DFT results

Task: estimate the PBEsol+DMFT result for MnPd5As in P4/mmm (-2% biaxial strain in the (001) plane) (remark: not the ground state).
Answer: maximum long-time d-shell magnetic moment in the paramagnetic phase 4.169 μB and highest instantaneous on-site magnetic moment of the d electrons 4.240 μB

Task: estimate the PBEsol+DMFT result for MgMn2C in R3m.
Answer: maximum long-time d-shell magnetic moment in the paramagnetic phase 1.815 μB, highest instantaneous on-site magnetic moment of the d electrons 2.561 μB and mass enhancement m*/m 3.995

Task: estimate the PBEsol+DMFT result for tetragonal MnFe4Pd2Ni in P4/mmm, no. 123 (+2.4% strain along [100], no Poisson relaxation).
Answer: maximum long-time d-shell magnetic moment in the paramagnetic phase 3.494 μB and highest instantaneous on-site magnetic moment of the d electrons 3.675 μB

Task: estimate the PBEsol+DMFT result for cubic TiMnCoGa in F-43m, no. 216 ((001) biaxial strain, ε∥ = -2.4%, ε⊥ = 0).
Answer: maximum long-time d-shell magnetic moment in the paramagnetic phase 1.050 μB, highest instantaneous on-site magnetic moment of the d electrons 2.056 μB and mass enhancement m*/m 1.805

Task: estimate the PBEsol+DMFT result for IrCo3 in Imm2 (+0.8% biaxial strain in the (001) plane).
Answer: maximum long-time d-shell magnetic moment in the paramagnetic phase 0.661 μB, highest instantaneous on-site magnetic moment of the d electrons 1.607 μB and mass enhancement m*/m 1.968

Q: What does PBEsol+DMFT give for Cs2PdNiH6 in P-3m1?
A: The maximum long-time d-shell magnetic moment in the paramagnetic phase is 0.000 μB and the highest instantaneous on-site magnetic moment of the d electrons is 0.973 μB.

Q: What does PBEsol+DMFT give for A15 V3Ge in Pm-3n (+0.5% uniaxial strain along [110])?
A: The maximum long-time d-shell magnetic moment in the paramagnetic phase is 0.320 μB, the highest instantaneous on-site magnetic moment of the d electrons is 1.890 μB and the mass enhancement m*/m is 1.326.

Task: estimate the PBEsol+DMFT result for monoclinic Co3Cu2Ni in C2/m, no. 12.
Answer: maximum long-time d-shell magnetic moment in the paramagnetic phase 0.984 μB, highest instantaneous on-site magnetic moment of the d electrons 1.643 μB and mass enhancement m*/m 2.544

Q: What does PBEsol+DMFT give for tetragonal ordered Mg0.5Cd0.5CoNiIn in P-4m2, no. 115 (at 8 GPa)?
A: The maximum long-time d-shell magnetic moment in the paramagnetic phase is 0.340 μB, the highest instantaneous on-site magnetic moment of the d electrons is 1.374 μB and the mass enhancement m*/m is 1.582.

Task: estimate the PBEsol+DMFT result for trigonal Ca2MnZnO2SeS in P3m1, no. 156.
Answer: maximum long-time d-shell magnetic moment in the paramagnetic phase 4.775 μB and highest instantaneous on-site magnetic moment of the d electrons 4.798 μB

Q: What does PBEsol+DMFT give for IrCo3Ni2 in Amm2?
A: The maximum long-time d-shell magnetic moment in the paramagnetic phase is 1.193 μB, the highest instantaneous on-site magnetic moment of the d electrons is 1.738 μB and the mass enhancement m*/m is 2.394.

Q: What does PBEsol+DMFT give for orthorhombic Mn3Co4Ge in Fmmm, no. 69?
A: The maximum long-time d-shell magnetic moment in the paramagnetic phase is 3.362 μB and the highest instantaneous on-site magnetic moment of the d electrons is 3.555 μB.

Task: estimate the PBEsol+DMFT result for cubic Ta2MoFe in Fm-3m, no. 225.
Answer: maximum long-time d-shell magnetic moment in the paramagnetic phase 0.244 μB, highest instantaneous on-site magnetic moment of the d electrons 1.755 μB and mass enhancement m*/m 1.256

Q: What does PBEsol+DMFT give for Pd6Co in C2/m?
A: The maximum long-time d-shell magnetic moment in the paramagnetic phase is 1.938 μB and the highest instantaneous on-site magnetic moment of the d electrons is 2.029 μB.

Q: What does PBEsol+DMFT give for TaNb2Mo3 in P2/m (-1.5% biaxial strain in the (001) plane)?
A: The maximum long-time d-shell magnetic moment in the paramagnetic phase is 0.057 μB, the highest instantaneous on-site magnetic moment of the d electrons is 1.760 μB and the mass enhancement m*/m is 1.077.

Task: estimate the PBEsol+DMFT result for rhombohedral Y2Ru3Cu in R-3m, no. 166.
Answer: maximum long-time d-shell magnetic moment in the paramagnetic phase 0.244 μB, highest instantaneous on-site magnetic moment of the d electrons 1.551 μB and mass enhancement m*/m 1.282

Q: What does PBEsol+DMFT give for orthorhombic CoNiFe6 in Cmmm, no. 65?
A: The maximum long-time d-shell magnetic moment in the paramagnetic phase is 1.891 μB and the highest instantaneous on-site magnetic moment of the d electrons is 2.396 μB.

Q: What does PBEsol+DMFT give for RuBi2 in Fm-3m?
A: The maximum long-time d-shell magnetic moment in the paramagnetic phase is 0.103 μB, the highest instantaneous on-site magnetic moment of the d electrons is 1.433 μB and the mass enhancement m*/m is 1.118.

Task: estimate the PBEsol+DMFT result for monoclinic CuZnF5 in C2/m, no. 12 (same cell size and shape as CuHgF5).
Answer: maximum long-time d-shell magnetic moment in the paramagnetic phase 1.844 μB and highest instantaneous on-site magnetic moment of the d electrons 1.882 μB

Q: What does PBEsol+DMFT give for tetragonal Rb2MgMnF6 in P4/mmm, no. 123 (under biaxial strain of +0.5% in the (001) plane) (remark: not the ground state)?
A: The maximum long-time d-shell magnetic moment in the paramagnetic phase is 4.918 μB and the highest instantaneous on-site magnetic moment of the d electrons is 4.926 μB.

Task: estimate the PBEsol+DMFT result for thortveitite-type dimanganese diphosphate.
Answer: maximum long-time d-shell magnetic moment in the paramagnetic phase 4.873 μB and highest instantaneous on-site magnetic moment of the d electrons 4.886 μB

Task: estimate the PBEsol+DMFT result for RuNiCu5Al in Pmm2 (at 4 GPa).
Answer: maximum long-time d-shell magnetic moment in the paramagnetic phase 0.291 μB, highest instantaneous on-site magnetic moment of the d electrons 1.458 μB and mass enhancement m*/m 1.349

Task: estimate the PBEsol+DMFT result for D019 Fe3Ge in P63/mmc (-3.6% biaxial strain in the (0001) plane).
Answer: maximum long-time d-shell magnetic moment in the paramagnetic phase 1.159 μB, highest instantaneous on-site magnetic moment of the d electrons 2.027 μB and mass enhancement m*/m 2.941

Q: What does PBEsol+DMFT give for cubic Ru2FeAl in Fm-3m, no. 225 (under biaxial strain of +0.8% in the (110) plane) (remark: not the ground state)?
A: The maximum long-time d-shell magnetic moment in the paramagnetic phase is 2.526 μB and the highest instantaneous on-site magnetic moment of the d electrons is 2.781 μB.

Task: estimate the PBEsol+DMFT result for orthorhombic CoAlGe in Pnma, no. 62.
Answer: maximum long-time d-shell magnetic moment in the paramagnetic phase 0.104 μB, highest instantaneous on-site magnetic moment of the d electrons 1.325 μB and mass enhancement m*/m 1.225

Task: estimate the PBEsol+DMFT result for MnNi6Mg in P-6m2.
Answer: maximum long-time d-shell magnetic moment in the paramagnetic phase 3.442 μB and highest instantaneous on-site magnetic moment of the d electrons 3.624 μB

Task: estimate the PBEsol+DMFT result for tetragonal NiAu3 in I4/mmm, no. 139.
Answer: maximum long-time d-shell magnetic moment in the paramagnetic phase 0.519 μB, highest instantaneous on-site magnetic moment of the d electrons 1.010 μB and mass enhancement m*/m 2.441

Task: estimate the PBEsol+DMFT result for orthorhombic Ru3Rh4Co in Amm2, no. 38.
Answer: maximum long-time d-shell magnetic moment in the paramagnetic phase 0.618 μB, highest instantaneous on-site magnetic moment of the d electrons 1.671 μB and mass enhancement m*/m 1.387

Task: estimate the PBEsol+DMFT result for La2CoRu2Ni in C2/m.
Answer: maximum long-time d-shell magnetic moment in the paramagnetic phase 0.959 μB, highest instantaneous on-site magnetic moment of the d electrons 1.655 μB and mass enhancement m*/m 2.330

Task: estimate the PBEsol+DMFT result for tetragonal Ti4FeCo3 in P4/mmm, no. 123.
Answer: maximum long-time d-shell magnetic moment in the paramagnetic phase 0.442 μB, highest instantaneous on-site magnetic moment of the d electrons 1.677 μB and mass enhancement m*/m 1.544

Q: What does PBEsol+DMFT give for tetragonal MnCr3Ga4 in P4/mmm, no. 123?
A: The maximum long-time d-shell magnetic moment in the paramagnetic phase is 2.741 μB and the highest instantaneous on-site magnetic moment of the d electrons is 3.196 μB.

Task: estimate the PBEsol+DMFT result for theta-manganese mononitride in I4/mmm, no. 139.
Answer: maximum long-time d-shell magnetic moment in the paramagnetic phase 3.716 μB and highest instantaneous on-site magnetic moment of the d electrons 3.891 μB